Computed values

lanthanum yttrium scandium antimonide (La3YSc4Sb4) [I4mm], +3.6% shear deformation between [001] and [100]
functional: PET-MAD-S 1.6 (machine-learned potential)
strain energy per atom: 3.057 meV per atom
σ_shear: 0.969 GPa